First-principles data

Q: What does PBEsol ΔSCF on r²SCAN+rVV10 geometries give for a surface Ir atom (bonded to 9 Ir, and to Ti of the adsorbate; level with the adsorbate-free surface's top heavy atom; one of 2 alike) beside reacted TiI4 (split into I2Ti (on Ir) and 2 × I (on Ir)) on bare Ir(111) slab (surface coverage 0.98 nm⁻²) (remark: its lab check passed, but had no case like this; other products may be lower)?
A: The BE(Ir 4f7/2) relative to the Fermi edge with single-line experimental calibration is 60.48 eV and the Ir 4f7/2 relative binding energy (substrate line set to zero) is -0.33 eV.